Simulation summary

* Pm-3m CsCl(110) grown on Fd-3m Si(111), coincidence cell 2: r²SCAN+rVV10 shortest interfacial contact distance 2.19 Å
* WTe2 on PtSSe: HSE06 with r²SCAN's spin-orbit shift calculated band gap of PtSSe 2.11 eV, calculated band gap of WTe2 1.14 eV
* I4/mmm BaO2(110) on P4/nmm PbBrF(001), fit 2: r²SCAN+rVV10 W_sep 0.309 J m⁻², shortest interfacial contact distance 3.41 Å, interfacial dipole -0.765 eV
* Fm-3m LaSe(100) on I4/mmm Ba2ZrO4(001): r²SCAN+rVV10 with HSE06 band edges (remark: this method failed a lab check: a barrier's change between two metals on one substrate) Φ_Bn 0.148 eV, Φ_Bp 4.46 eV
* TaSi2 contact on CdS(0001): r2SCAN meta-GGA interfacial energy γ 1.37 J m⁻²
* Ia-3 Lu2O3(110) grown on P-4m2 InGaP2(112) [zincblende (110)]: r²SCAN+rVV10 W_sep 0.797 J m⁻², shortest interfacial contact distance 1.92 Å, interfacial dipole -1.75 eV
* P-3m1 SrMg2As2(0001) on F-43m AlSb(111)A, fit 2: r²SCAN+rVV10 with HSE06 band edges VBO (SrMg2As2 − AlSb) -0.568 eV, CBO (SrMg2As2 − AlSb) -0.264 eV
* Fm-3m CoSi2(111) on Fm-3m Au(111), fit 2: r²SCAN+rVV10 W_sep 2.55 J m⁻², shortest interfacial contact distance 2.37 Å, ΔΦ (CoSi2 relative to Au) -0.0953 eV
* GeH/GaSe heterobilayer: r²SCAN+rVV10 adhesion energy 8.20 meV/Å², d_int 2.77 Å, interfacial dipole 0.0171 eV
* Fm-3m Pd(100) deposited on Aem2 Bi2TeO5(100): r²SCAN+rVV10 with HSE06 band edges (remark: this method failed a lab check: a barrier's change between two metals on one substrate) Φ_Bn 1.45 eV, Φ_Bp 1.63 eV
* β-Al1.25Ga0.75O3/β-Al0.75In0.25GaO3 heterojunction grown on β-Ga2O3(010): a dielectric-dependent hybrid + spin-orbit coupling CBO (β-Al0.75In0.25GaO3 − β-Al1.25Ga0.75O3) -0.772 eV, calculated band gap of β-Al1.25Ga0.75O3 6.37 eV, calculated band gap of β-Al0.75In0.25GaO3 5.54 eV
* Mn5Si3-type Zr5Si3 [P63/mcm]: r²SCAN+rVV10 work of adhesion to Cu(111) (r2SCAN+rVV10) 3.36 J m⁻²
* Nb contact on BP(001): r2SCAN meta-GGA interfacial energy γ 0.339 J m⁻²
* ZnCN2 [I-42d]: HSE06 with spin-orbit coupling where it matters, averaged at 300 K, over all directions avg. m_h* at the HSE06 level 2.13 mₑ
* P3121 BaZnO2(10-10) on P63/mmc InGaO3(0001): r²SCAN+rVV10 with HSE06 band edges VBO (BaZnO2 − InGaO3) 0.656 eV, CBO (BaZnO2 − InGaO3) 1.34 eV
* F-43m ScNiSb(110) grown on I-42m Cu2HgSiTe4(110), coincidence cell 2: r²SCAN+rVV10 W_sep 1.43 J m⁻², shortest interfacial contact distance 2.37 Å, interfacial dipole -1.06 eV